First-principles data

Within RPBE//rev-vdW-DF2, an adlayer of vtms on Cu(111) (1.41 nm² cell, vtms: vinyltrimethylsilane, SiC5H12) (remark: not checked against measurements; at best metastable in rev-vdW-DF2) is found to have an average binding energy per adsorbate at 2.8 per nm², with negative meaning bound of 0.97 eV.
CH3 adsorbed on IrSi(011) with Si termination (axes b < a < c) (in-plane cell area 1.57 nm²) was studied in r²SCAN+rVV10//rev-vdW-DF2 (remark: not checked against measurements), where its average binding energy per adsorbate at 0.6 per nm², with negative meaning bound equals -2.71 eV, its average binding energy per adsorbate at 2.5 per nm², with negative meaning bound equals -2.71 eV, its average binding energy per adsorbate at 5.1 per nm², with negative meaning bound equals -2.64 eV, its average binding energy per adsorbate at 6.4 per nm², with negative meaning bound equals -2.47 eV, its average binding energy per adsorbate at 7.6 per nm², with negative meaning bound equals -2.34 eV and its average binding energy per adsorbate at 8.9 per nm², with negative meaning bound equals -2.21 eV.
Within RPBE//rev-vdW-DF2, the NO* adlayer on hexagonal MoSi2(10-11) (Si termination) (in-plane cell area 1.07 nm²) (remark: not checked against measurements; the surface itself rearranges; at best metastable in rev-vdW-DF2) is found to have an average binding energy per adsorbate at 4.7 per nm², with negative meaning bound of -1.45 eV, an average binding energy per adsorbate at 6.6 per nm², with negative meaning bound of -1.23 eV, an average binding energy per adsorbate at 7.5 per nm², with negative meaning bound of -1.14 eV and an average binding energy per adsorbate at 9.4 per nm², with negative meaning bound of -1.01 eV.
Within r²SCAN+rVV10//rev-vdW-DF2, the Ni/Si-terminated NiSi(010) surface with an adsorbed NO layer (lattice constants b < a < c) (in-plane cell area 1.16 nm²) (remark: not checked against measurements) is found to have an average binding energy per adsorbate at 0.9 per nm², with negative meaning bound of -2.78 eV, an average binding energy per adsorbate at 3.5 per nm², with negative meaning bound of -2.83 eV, an average binding energy per adsorbate at 4.3 per nm², with negative meaning bound of -2.67 eV, an average binding energy per adsorbate at 5.2 per nm², with negative meaning bound of -2.50 eV and an average binding energy per adsorbate at 6.9 per nm², with negative meaning bound of -2.22 eV.
Within RPBE//rev-vdW-DF2, Zn adatom layer on the (111) face of rhodium (in-plane cell area 1.01 nm²) (remark: not checked against measurements; lies above a mixture of thinner and denser layers in rev-vdW-DF2) is found to have an average binding energy per adsorbate at 4.0 per nm², with negative meaning bound of -1.30 eV, an average binding energy per adsorbate at 6.0 per nm², with negative meaning bound of -1.34 eV, an average binding energy per adsorbate at 7.9 per nm², with negative meaning bound of -1.35 eV, an average binding energy per adsorbate at 9.9 per nm², with negative meaning bound of -1.38 eV, an average binding energy per adsorbate at 11.9 per nm², with negative meaning bound of -1.39 eV and an average binding energy per adsorbate at 13.9 per nm², with negative meaning bound of -1.43 eV.
Within r²SCAN+rVV10//rev-vdW-DF2, CO overlayer on CsCl-structured RuSi(110) with both Ru and Si exposed (in-plane cell area 0.97 nm²) (remark: not checked against measurements) is found to have an average binding energy per adsorbate at 12.3 per nm², with negative meaning bound of -1.12 eV.
Within RPBE//rev-vdW-DF2, the AlCl adlayer on the Al-terminated RuAl(100) surface (in-plane cell area 1.07 nm²) (remark: not checked against measurements; at best metastable in rev-vdW-DF2) is found to have an average binding energy per adsorbate at 11.2 per nm², with negative meaning bound of -0.89 eV.
an adlayer of AlF on Al/Co-terminated CoAl(110) (0.91 nm² cell) was studied in rev-vdW-DF2 (remark: not checked against measurements), where its average binding energy per adsorbate at 1.1 per nm², with negative meaning bound equals -2.83 eV, its average binding energy per adsorbate at 6.6 per nm², with negative meaning bound equals -2.94 eV, its average binding energy per adsorbate at 8.8 per nm², with negative meaning bound equals -2.94 eV, its average binding energy per adsorbate at 9.9 per nm², with negative meaning bound equals -2.83 eV, its average binding energy per adsorbate at 11.0 per nm², with negative meaning bound equals -2.71 eV and its average binding energy per adsorbate at 12.1 per nm², with negative meaning bound equals -2.53 eV.
an adlayer of iPr-dad on Co(0001) (1.33 nm² cell, iPr-dad: 1,4-diisopropyl-1,4-diazabutadiene) was studied in optB88-vdW//rev-vdW-DF2 (remark: not checked against measurements; a forced packing, past saturation), where its average binding energy per adsorbate at 3.0 per nm², with negative meaning bound equals -0.63 eV.
a layer of adsorbed NO on Si-terminated HfSi(210) (lattice parameters b < c < a) (in-plane cell area 1.07 nm²) was studied in r²SCAN+rVV10//rev-vdW-DF2 (remark: not checked against measurements; at best metastable in rev-vdW-DF2; may be too high, as it was run without spin), where its average binding energy per adsorbate at 7.5 per nm², with negative meaning bound equals -2.72 eV.
Within optB88-vdW//rev-vdW-DF2, an adlayer of NH3 on Mo(321) (1.11 nm² cell) (remark: at best metastable in rev-vdW-DF2) is found to have an average binding energy per adsorbate at 9.0 per nm², with negative meaning bound of -0.66 eV.
AlCl on Ir(111) (in-plane cell area 1.03 nm²) was studied in r²SCAN+rVV10//rev-vdW-DF2 (remark: not checked against measurements; lies above a mixture of thinner and denser layers in rev-vdW-DF2), where its average binding energy per adsorbate at 2.9 per nm², with negative meaning bound equals -4.23 eV, its average binding energy per adsorbate at 3.9 per nm², with negative meaning bound equals -4.28 eV, its average binding energy per adsorbate at 4.8 per nm², with negative meaning bound equals -4.27 eV and its average binding energy per adsorbate at 6.8 per nm², with negative meaning bound equals -4.33 eV.
Within optB88-vdW//rev-vdW-DF2, an adlayer of vtms on Al-terminated θ-CuAl2(001) (1.46 nm² cell, vtms: vinyltrimethylsilane, SiC5H12) (remark: not checked against measurements; a forced packing, past saturation) is found to have an average binding energy per adsorbate at 4.8 per nm², with negative meaning bound of 0.46 eV.
a layer of adsorbed NO on Si-terminated TiSi(210) (lattice parameters b < c < a) (in-plane cell area 0.97 nm²) was studied in rev-vdW-DF2 (remark: not checked against measurements), where its average binding energy per adsorbate at 1.0 per nm², with negative meaning bound equals -3.23 eV, its average binding energy per adsorbate at 2.1 per nm², with negative meaning bound equals -3.25 eV, its average binding energy per adsorbate at 4.1 per nm², with negative meaning bound equals -3.20 eV and its average binding energy per adsorbate at 7.2 per nm², with negative meaning bound equals -2.63 eV.
CO on Ru(0001) (in-plane cell area 1.02 nm²) was studied in rev-vdW-DF2, where its average binding energy per adsorbate at 12.8 per nm², with negative meaning bound equals -1.77 eV and its average binding energy per adsorbate at 15.7 per nm², with negative meaning bound equals -1.49 eV.
Within RPBE//rev-vdW-DF2, CO on W(110) (in-plane cell area 1.14 nm²) (remark: a forced packing, past saturation; lies above a mixture of thinner and denser layers in rev-vdW-DF2) is found to have an average binding energy per adsorbate at 15.8 per nm², with negative meaning bound of -0.70 eV.